{"compound": "WMoSTe3", "space_group": "P3m1", "system": "under uniaxial strain of -2% in the [1-100] direction", "method": "rVV10", "wavenumber of the lowest-lying optical phonon at the Brillouin zone centre (negative if imaginary) [1/cm]": 22.00}